First-principles data

Compound	Case	Method	Remark	Result
O segregant at the Σ11 (113)[1-10] STGB in fcc Al	1 solute atom per 0.93 nm²	RPBE	only its sign in r2SCAN was checked against measurements	Rice-Wang change in the work of separation per solute atom (negative if embrittling) (solute at its most stable site on either fracture surface) -0.47 eV
CH3CHNH(ads) on Rh(111)	-	r2SCAN+rVV10//rev-vdW-DF2	the same calculation in rev-vdW-DF2 missed its lab check; the slab's lower magnetic state isn't used	adsorption energy (negative if bound) -1.88 eV; formation energy (against CH4(g), NH3(g) and H2(g)) 1.18 eV